DFT results

| crystal | space group | case | method | remark | zero-field splitting D (spin-spin part only) [MHz] | size of the zero-field splitting E (spin-spin part only) [MHz] |
|---|---|---|---|---|---|---|
| 4H-SiC | P63mc, hexagonal | defect pair of a vacancy on the silicon sublattice and the fluorine interstitial (V_Si–F_i), 4H polytype, charge 0, spin 3/2, on the hexagonal site of Si, about Cs symmetry | DD-PBE0 on HSE06 geometries | such values missed their lab check; a state with opposed spins is lower; not HSE06's ground state; not corrected for spin contamination; values under 150 MHz may be the supercell's | 1247 | 12 |
| diamond cubic Si | Fd-3m | Zn on Si's site next to a vacancy of Si, charge -2, spin 1, about C3v symmetry | PBEsol on HSE06 geometries | such values missed their lab check; not corrected for spin contamination | 366 | 0.00 |
| cubic C | Fd-3m, cubic | lattice vacancy (VC), charge -2, spin 1, about C3v symmetry | r²SCAN on HSE06 geometries | such values missed their lab check; not corrected for spin contamination | 3218 | 0.00 |
| α-quartz SiO2 | P3221, trigonal | nitrogen incorporated on the oxygen sublattice (NO), charge +1, spin 1, about C1 symmetry | PBEsol on HSE06 geometries | such values missed their lab check; HSE06, which gave the structure, may spread the hole too far; not corrected for spin contamination | 38264 | 209 |